Calculated properties

Calculations on oxygen vacancy (V_O) close to the interface between amorphous HfO₂ and amorphous InGaZn₄O₇ (4.0 Å into the amorphous InGaZn4O7 from interface 2, at a site bonded to 1 Ga + 2 Zn) with r2SCAN meta-GGA (remark: one site in one model; shallow levels aren't counted; includes a wider rearrangement of the stack; a lower structure may be missing) yield a stable charge across the gap of amorphous InGaZn4O7 of 2 e.